SnIn5Mg (P4/mmm, no. 123)
functional: DFT (r2SCAN)
formation energy: 0.01 eV/atom

PuO3 (Pm-3m)
functional: DFT (r2SCAN)
formation energy: -2.46 eV/atom

NaNiCO7S (P2_1, no. 4)
functional: r2SCAN+U
formation energy: -1.52 eV/atom

RhRu4Sc5 (P4/mmm, no. 123)
functional: DFT (r2SCAN)
formation energy: -0.68 eV/atom

TiAg2Te3O12 (C2/m, no. 12)
functional: DFT (r2SCAN)
formation energy: -1.24 eV/atom

C8H7F3O (P2_12_12_1, no. 19)
functional: r2SCAN+rVV10
formation energy: -0.52 eV/atom

BaCa5 (P-62m)
functional: DFT (r2SCAN)
formation energy: 0.00 eV/atom

PbFe13Pr6 (I4/mcm, no. 140)
functional: DFT (r2SCAN)
formation energy: -0.07 eV/atom

C4O8N8Cl4 (P21/c)
functional: r2SCAN+rVV10
formation energy: 0.08 eV/atom

YZnGa (P63mc)
functional: DFT (r2SCAN)
formation energy: -0.68 eV/atom

FrNO2 (P3_121, no. 152)
functional: DFT (r2SCAN)
formation energy: -0.95 eV/atom

La2NS (C2/m, no. 12)
functional: DFT (r2SCAN)
formation energy: -1.92 eV/atom